Computed values

[rVV10] ZrICl in Cm: bulk modulus K = 26 GPa
[PET-OMat-S (machine-learned potential)] Fe4Pt5Ni in P4/mmm: bulk modulus K = 254 GPa
[GGA-PBEsol] Sn2Mg5SrO in Cm, No. 8: bulk modulus K = 47 GPa
[MACE-MPA-0 (machine-learned potential)] AuNiPd2 in R-3m, No. 166: bulk modulus K = 154 GPa